1. Cs2ScInBr6 (space group Fm-3m): r2SCAN+rVV10 energy above competing phases 39 meV/atom
2. Cd3V2O8 (space group C2/m): DFT-r2SCAN energy above competing phases 36 meV/atom
3. Mn₂RuGe (space group P4/mmm, No. 123): DFT-r2SCAN energy above competing phases 31 meV/atom, states at Fermi level 0.68 per eV per atom
4. Na3ScZrSe5 (space group Cm): vdW-DF3-opt2 energy above competing phases 30 meV/atom
5. Mn₂FeCl₆ (space group P4₂/mnm, No. 136): r2SCAN+U+rVV10 energy above competing phases 14 meV/atom
6. P₄S₅I₂ (space group P1, No. 1): r2SCAN+D4 energy above competing phases 94 meV/atom
7. NbI₄Cl (space group I4, No. 79): r2SCAN+rVV10 energy above competing phases 55 meV/atom
8. Na3CuGe4 (space group Pmmn): DFT-PBE energy above competing phases -9 meV/atom